Calculations on In2TeS5 (P1) with GGA-PBEsol yield a mean electronic relative permittivity of 7.107 and a long-wavelength refractive index (mean over directions) of 2.666.
Calculations on Al9Mn2Ba (P6/mmm) with HSE (remark: doubtful) yield a bulk modulus of 65 GPa.
With HSE, we obtain for the (001) facet of CrCoP2 (P2_1/m) (film 5.8 angstroms in thickness) (remark: doubtful) a work function of 5.41 eV.
Calculations on Ni2PdCo (P3m1) with EAM (force field) yield an elastic constant C44 of 45.23 GPa, a Poisson's ratio (Hill average) of 0.337, a longitudinal speed of sound in a polycrystal of 4.841 km/s, a transverse speed of sound in a polycrystal of 2.399 km/s and an elastic Debye temperature of 348.6 K.
With PET-MAD-S 1.6 (machine-learned potential), we obtain for a neutral missing platinum atom (V_Pt) (4-fold site) in AlPt3Ca2Ge4 (P-4m2) (30-atom simulation cell, with respect to the elemental phases) a formation energy of 2.02 eV.
With r²SCAN, we obtain for a neutral P-on-As antisite (site 2 of 6) in Ga4PAs3 (P3m1) (48-atom cell) a mean outward shift of the defect site's first shell of neighbours of -0.064 Å and a largest shift of a host atom of 0.071 Å.
Calculations on Ni2PdTi3 (P4/mmm) with PET-OMat-S (machine-learned potential) yield a shear modulus (Hill average) of 22.49 GPa, a Young's modulus (Hill average) of 64.05 GPa, an elastic constant C11 of 141.2 GPa, an elastic constant C12 of 133.8 GPa, an elastic constant C13 of 147.4 GPa and an elastic constant C33 of 181.8 GPa.
Calculations on a neutral vanadium interstitial in VMnMgP2O8F2 (P-1) (30 atoms/cell) with r²SCAN yield a net spin moment of the cell of 17 μB and a largest spin moment on one atom of 4.344 μB.
With PET-MAD-S 1.6 (machine-learned potential), we obtain for InLaPo2 (Amm2) a lowest optical phonon at the zone centre (negative if imaginary) of 14.03 cm⁻¹.
Calculations on neutral nickel on the zirconium site (Ni_Zr) in Ni4ZrHf (F-43m) (24 atoms/cell) with rev-vdW-DF2 yield a density of states within about 0.4 eV of the Fermi level of 0.843 states/eV per atom.
Calculations on Rh3LiNa2S6 (R-3) with GGA-PBEsol yield a longitudinal speed of sound in a polycrystal of 5.208 km/s, a transverse speed of sound in a polycrystal of 2.856 km/s and an elastic Debye temperature of 369.2 K.
Calculations on the (001) facet of RhV4 (C2/m) (film 10.5 angstroms in thickness) with HSE yield a calculated band gap of 0.00 eV.